Calculated properties

Rb₂CaThO₄ (P2/m, #10), (010)-plane biaxial strain: +3.6% | r²SCAN+D4+SOC | average volume per atom 19 Å^3/atom
TiAgCuSn (F-43m, #216) | optB88-vdW | ΔH_f 0.1 eV atom⁻¹
Na₃MnH₆ (R-3, #148), (11-20)-plane biaxial strain: -1.2% | CHGNet 0.3.0 (machine-learned potential) | min. optical phonon freq. at Γ (imag. as negative) 20.51 1/cm
Sr2SiGeO6 (P21) | HSE | theoretical band-gap energy 5.7 eV
SrLaPSe (R3m, #160), (0001)-plane biaxial strain: +0.8% | r²SCAN (remark: without LO-TO splitting) | highest phonon wavenumber at q = 0 (without LO–TO splitting) 240 1/cm
Ag₃GaP₂O₈ (C2/m, #12), constrained to the Na₃GaP₂O₈ lattice | r²SCAN | min. optical phonon freq. at Γ (imag. as negative) 20.64 1/cm | average ε_∞ 3.702 | static refractive index n(0) averaged over directions 1.924
MnCoPtNi (Pmmm), -1.5% biaxial strain in the (001) plane | optB86b-vdW | average volume per atom 12 Å^3/atom
Co₄PtNi (P6/mmm, #191), under 6 GPa | EAM (force field) | average volume per atom 11 Å^3/atom